First-principles data

Q: What does HSE06 give for an O vacancy near the interface of orthorhombic HfO2(100) on amorphous Al2O3 (2.1 Å into the orthorhombic HfO2 from interface 2, at a site bonded to 3 Hf) (remark: one site in one model; a metastable level; this method missed its lab check)?
A: The Et − Ev (-1/-2), a-Al₂O₃ is 4.61 eV and the separation between the amorphous Al₂O₃ conduction-band edge and the -1/-2 trap level, EC − Et is 0.83 eV.

Q: What does HSE06 give for near-interface As vacancy in Al₂O₃/In₀.₅Ga₀.₅As(110) (9.1 Å into the In₀.₅Ga₀.₅As from interface 2, the lower (110) face of In₀.₅Ga₀.₅As against Al₂O₃, site bonded to 2 Ga + 2 In) (remark: one site in one model; a metastable level; this method missed its lab check)?
A: The Et − Ev (0/-1), a-Al₂O₃ is 3.87 eV and the separation between the amorphous Al₂O₃ conduction-band edge and the 0/-1 trap level, EC − Et is 1.57 eV.

Q: What does HSE06 give for interstitial H near the interface of amorphous Al2O3 on ZnO(11-20) (distance to interface 1 = 1.9 Å, in a-Al₂O₃, CN(O) = 1 at q = +1, CN(Al) = 1 at q = -1) (remark: one site in one model; one charge is only metastable; this method missed its lab check)?
A: The Et − Ev (+1/-1), a-Al₂O₃ is 3.42 eV and the separation between the amorphous Al₂O₃ conduction-band edge and the +1/-1 trap level, EC − Et is 2.01 eV.

Task: estimate the TASK result for O-deficient site (V_O) with 2 H added, close to the a-Al₂O₃/a-SiO₂ interface (at a depth of 0.5 Å in amorphous SiO₂ from interface 1) (remark: one site in one model; includes a wider rearrangement of the stack; the same calculation in HSE06 missed its lab check).
Answer: Et − Ev (+2/0), a-Al₂O₃ 2.07 eV

Q: What does HSE06 give for interstitial O near the Al₂O₃/GaN(0001) interface (at 3.8 Å from interface 1 into amorphous Al₂O₃ (GaN (0001), Ga face, against Al₂O₃), q = 0: bonded to 2 Al + 1 O, q = -2: bonded to 3 Al) (remark: one site in one model; a metastable level; this method missed its lab check)?
A: The Et − Ev (-1/-2), a-Al₂O₃ is 1.52 eV and the separation between the amorphous Al₂O₃ conduction-band edge and the -1/-2 trap level, EC − Et is 3.92 eV.

Q: What does HSE06 give for the O interstitial near the Al₂O₃/4H-SiC(0001) interface (0.4 Å into the amorphous Al2O3 from interface 2, the C face, (000-1), of 4H-SiC against Al2O3, bonded to 3 Si at charge +2, bonded to 2 Al + 1 C at charge -2) (remark: one site in one model; a metastable level; includes a wider rearrangement of the stack; the defect moves or rebonds away from this site; its depth differs with its charge; this method missed its lab check)?
A: The Et − Ev (+1/0), a-Al₂O₃ is 3.79 eV and the separation between the amorphous Al₂O₃ conduction-band edge and the +1/0 trap level, EC − Et is 1.65 eV.

Task: estimate the HSE06+D3(BJ) result for interstitially incorporated O close to where an amorphous Al₂O₃ film meets a single layer of MoS₂ (0.2 Å into the monolayer MoS2 from interface 1, bonded to 1 S at charge 0, bonded to 1 Al + 1 S at charge -2) (remark: one site in one model; one charge is only metastable; includes a wider rearrangement of the stack; the defect moves or rebonds away from this site; not converged with the cell's size; this method missed its lab check).
Answer: Et − Ev (0/-2), a-Al₂O₃ 2.81 eV and separation between the amorphous Al₂O₃ conduction-band edge and the 0/-2 trap level, EC − Et 2.63 eV

Task: estimate the HSE06 result for N on O's site near the interface of amorphous Al2O3 on amorphous InGa3Zn2O8 (5.2 Å into the amorphous Al2O3 from interface 1, at a site bonded to 4 Al) (remark: one site in one model; a metastable level; includes a wider rearrangement of the stack; not converged with the cell's size; this method missed its lab check).
Answer: Et − Ev (+4/+3), a-Al₂O₃ 0.71 eV, separation between the amorphous Al₂O₃ conduction-band edge and the +4/+3 trap level, EC − Et 4.73 eV, Et − Ev (+2/+1), a-InGa₃Zn₂O₈ 1.67 eV, separation between the amorphous InGa₃Zn₂O₈ conduction-band edge and the +2/+1 trap level, EC − Et 1.19 eV, Et − Ev (+2/+1), a-Al₂O₃ 1.31 eV and separation between the amorphous Al₂O₃ conduction-band edge and the +2/+1 trap level, EC − Et 4.12 eV